Computed values

When tellurium(IV) fluoride (TeF4) (P212121, No. 19) is calculated with r2SCAN+rVV10, the theoretical smallest same-k valence-to-conduction gap with SOC is 5.22 eV.
When Al9ZnMg2 (P4/mmm, No. 123) is calculated with r2SCAN, the hyperbolic window width is 0.00 eV and the average interband ε₂ between 800 and 2500 nm is 62.